Simulation summary

r2SCAN predicts that Ti₅AlSn₃ in P6₃/mcm has a density of 6.32 g/cm³, an energy above competing phases of -27 meV/atom and a cohesive energy of 4.52 eV/atom.
r2SCAN gives CsLaCo2O6 in Fm-3m a density of 6.82 g/cm³, an energy above competing phases of 356 meV/atom, a cohesive energy of 4.70 eV/atom and a states at Fermi level of 0.49 per eV per atom.
PBE predicts that Cs₄PtI₂ in Pbam has a density of 4.04 g/cm³ and a cohesive energy of 2.49 eV/atom.
r2SCAN gives Cs₂VP₂ in Ibam a density of 3.70 g/cm³, an energy above competing phases of -56 meV/atom, a cohesive energy of 3.24 eV/atom and a states at Fermi level of 0.05 per eV per atom.
PBE gives pre-perovskite PbTiO₃ a density of 6.58 g/cm³, an energy above competing phases of -23 meV/atom and a cohesive energy of 5.83 eV/atom. In the lab, PbTiO3 (P4mm) shows a density of 7.78 g/cm³ (ceramic).
r2SCAN gives Li₂Hg₃ in I2₁3 a density of 9.54 g/cm³, a cohesive energy of 1.08 eV/atom and a states at Fermi level of 0.38 per eV per atom.
r2SCAN gives ScMn₂ in Cmcm a density of 5.12 g/cm³, an energy above competing phases of 7 meV/atom, a cohesive energy of 3.63 eV/atom and a states at Fermi level of 0.76 per eV per atom.
r2SCAN gives LiCuO in F4̄3m a density of 4.95 g/cm³, an energy above competing phases of 420 meV/atom and a cohesive energy of 3.65 eV/atom.
PBE gives Cs₃Ca₂H₇ in I4/mmm a density of 3.04 g/cm³, an energy above competing phases of 5 meV/atom and a cohesive energy of 2.18 eV/atom.
r2SCAN+U predicts that CsNiCrBr6 in F-43m has a density of 4.38 g/cm³ and an energy above competing phases of 226 meV/atom.
r2SCAN gives WMnB in P4/m a density of 12.45 g/cm³, an energy above competing phases of 128 meV/atom, a cohesive energy of 6.03 eV/atom and a states at Fermi level of 0.47 per eV per atom.
r2SCAN gives CaCuSF in P4/nmm a density of 4.28 g/cm³, an energy above competing phases of 3 meV/atom and a cohesive energy of 4.74 eV/atom.